Simulation summary

non-polar orthorhombic (Pbcn) HfO2 with La on 6.25% of the cation sites and compensating vacancies on 1.56% of the O sites, with the dopants filling adjacent cation planes in turn, normal to the polar phase's c axis, relaxed lattice, Hf30La2O63 simulation cell
functional: PBEsol
remark: not checked against measurements
calculated VBM–CBM gap (counting any defect levels): 3.67 eV

nonpolar orthorhombic Pbcn polymorph of HfO2 at an Ba cation fraction of 3.12% and a compensating O-vacancy site fraction of 1.56%, in-plane lattice fixed to the polar phase's (001) plane at +1% biaxial strain, most stable orientation of this phase, one Hf31BaO63 special quasirandom structure
functional: HSE06 on r2SCAN+rVV10 geometries
remark: not checked against measurements
calculated VBM–CBM gap (counting any defect levels): 5.54 eV